Computed values

## Ca$_4$SnP (P4/mmm)
PBEsol results
cell volume per atom: 30.0 Å^3/atom